DFT results

HSE06 predicts that Mg2GeSiN4 (space group Pmn21) has a calculated energy band gap of 4.0 eV.

HSEsol predicts that zinc-blende CdTe (space group F-43m) has an optical dielectric constant of 7.21, a frequency of the lowest-lying optic mode at the zone centre of 144 cm-1 and a frequency of the highest optical mode at the Γ point (LO–TO splitting included) of 169 cm-1. In the lab, CdTe (F-43m) shows an electronic permittivity of 7.2 (zincblende, 300 K).

r2SCAN predicts that Tb2Al(010) surface (space group Pnma) has an E_vac − EF of 3.5 eV.

HSE06 gives Sb2SiO5 (space group C2/c) a magnetic moment per atom of 0.0 μB/atom.